| Formula | Case | Method | Remark | Substitutional-solute segregation energy to the CoSi2 fracture surface from bulk CoSi2 (negative for favorable segregation) [eV] |
|---|---|---|---|---|
| Si-site Al at the coincidence heterointerface of CoSi2(111) (Si termination) with Ti(0001) | one solute atom per 0.86 nm², matched at 7:12 surface cells, rotated by 10.9°, Ti strained by -2.2% and -2.2% | r²SCAN | not checked against measurements; an idealized interface, with no sites tried inside the Ti; the partner has distorted; the fracture surfaces are metastable; the host has moments that may be an artifact; the interface was relaxed in a higher electronic state; the conductor would break within itself first | -0.05 |
| Ru substituting for Co at the coincidence interface of Si-terminated CoSi2(111) with β-Si3N4(0001) | one solute atom per 0.49 nm², matched at 4:1 surface cells, rotated by 0°, Si3N4 strained by -1.2% and -1.2% | r²SCAN | not checked against measurements; an idealized interface, with no sites tried inside the Si3N4; the fracture surfaces are metastable | -0.53 |